Calculated properties

Y3Zn2 (P4/mbm) / r2SCAN / interband part of Im ε(ω) at a photon energy of 3 eV 5.8 / interband part of Im ε(ω) at a photon energy of 5 eV 7.2
Ni4Pd5Cu (P4/mmm) / r2SCAN / Ni 3d electron count per atom (filled states) 8.7 / occupied Ni 3d band center relative to the Fermi level -1.99 eV / Pd 4d electron count per atom (filled states) 9.3 / occupied Pd 4d band center relative to the Fermi level -3.17 eV / Cu 3d electron count per atom (filled states) 9.8 / occupied Cu 3d band center relative to the Fermi level -2.31 eV